Computed values

crystal	space group	system	functional	result
Sn2Ta2S7Se	P3m1	+1.5% strain applied along the [11-20] axis	r2SCAN+D3(BJ)	density of states within about 0.4 eV of the Fermi level 0.310 states/eV per atom; energy relative to the unstrained cell 2.046 meV/atom; uniaxial stress, positive in tension 1.993 GPa
Al2NiAgTi2	P-6m2	-	EAM (force field)	volume 17 Å³/atom